We ran DFT (PBEsol) on WCo7 (space group Fm-3m) (remark: without LO-TO splitting) and found that its ω<sub>max</sub>(Γ) is 290 1/cm.